formula & space group & case & experiment & method & remark & surface energy [J/m2] \\
\hline
monoclinic ZrO2 & P21/c & (001) surface, 7.8 Å film & ZrO2 (monoclinic, P21/c): mean surface energy = 3.4 J/m² (surface enthalpy, anhydrous surface, averaged over facets, calorimetry on nanoparticles) & DFT (LDA) & doubtful: it includes the strain energy of another functional's geometry & 1.75 \\